Simulation summary

Task: estimate the r2SCAN meta-GGA result for the (100) face of Ag3BaSb2 in C2/m (7.9 Å thick).
Answer: density of states within about 0.2 eV of the Fermi energy 0.197 states/eV per atom

Task: estimate the DFT (PBEsol) result for the (11-20) face of Ag2CoCu in R3m (4.1 Å thick).
Answer: magnetic moment per atom 0.45 μB/atom

Q: What does DFT (PBEsol) give for the (110) surface of VFe2Pt2 in C2/m (9.5 Å film) (remark: doubtful)?
A: The computed band gap is 0.00 eV.

Task: estimate the HSE06 hybrid DFT result for the (11-20) face of CMo2Ta in P6_3/mmc (4.5 Å thick).
Answer: work function Φ 3.90 eV

Q: What does HSE03 give for YScZn6 in P4/mmm?
A: The density of states within about 0.4 eV of the Fermi energy is 0.265 states/eV per atom.

Task: estimate the SevenNet-l3i5 (machine-learned potential) result for NbS8TaVW in Pmm2 (remark: doubtful: it includes the strain energy of another functional's geometry).
Answer: ΔH_f -0.92 eV per atom

Task: estimate the HSE06 hybrid DFT result for the Pd(V) defect in V in Im-3m (1-in-32 replacement).
Answer: energy of substitution -1.38 eV

Q: What does DFT (PBEsol) give for the (001) face of CoRh4 in C2/m (5.6 Å thick)?
A: The work function Φ is 5.02 eV.